## GdAgS₂ (space group No. 92)
r2SCAN results
splitting between the top valence band and the next same-spin band: 0.00 eV

## BaCo₂P₂ (space group No. 139)
r2SCAN results
mean imaginary dielectric constant ε₂ due to interband transitions at wavelengths of 800 to 2500 nm: 16

## ThGeI₆ (space group No. 162)
r2SCAN+rVV10 results
electron effective mass: 1.30 m_0

## CoB₂O₄ (space group No. 15)
GW (G0W0@HSE06) results
calculated lowest direct bandgap: 5.09 eV
calculated SOC-corrected band gap: 5.09 eV
quasiparticle residue at the top of the valence band: 0.78
quasiparticle weight at the conduction band minimum: 0.77